formula, method, remark, result
single H₂S molecule on freestanding graphene with a pore formed by removing one six-carbon ring and capping each of the 6 edge atoms with one H, transition-state theory on rev-vdW-DF2 on r²SCAN+rVV10 geometries, "not checked against measurements; rough, by a factor of ten or more; no tunnelling", common logarithm of the passage rate in s⁻¹ through one opening from gas at 1 bar and 25 °C -44.1; common logarithm of the passage rate in s⁻¹ through one opening from gas at 1 bar and 400 °C -17.3
one H2 molecule on free-standing monolayer h-BN with a six-atom hole (one ring) whose 6 rim atoms each carry one H, transition-state theory on r²SCAN+rVV10, "not checked against measurements; rough, by a factor of ten or more; no tunnelling", "common logarithm of the passage rate in s⁻¹ through one opening from gas at 1 bar and 25 °C -5.0; log10 of the permeation rate prefactor (s⁻¹ per pore, from the gas phase at 1 bar, 25 °C) 5.8; common logarithm of the passage rate in s⁻¹ through one opening from gas at 1 bar and 400 °C 1.9; log10 of the permeation rate prefactor (s⁻¹ per pore, from the gas phase at 1 bar, 400 °C) 6.7"